{"compound": "0.781 at.% Zn-substituted Ge (Fd-3m, impurity density 3.4×10²⁰ cm⁻³)", "system": "periodically doped with neutral impurities, r2SCAN cell parameters from before doping, excluding SOC, CB edge read at the L point", "method": "LAK on r2SCAN geometries", "remark": "not checked against measurements; the mass is rough, as the band is strongly mixed", "band velocity relative to the undoped band's (corrected for the array's band folding, at the Fermi surface)": 0.93}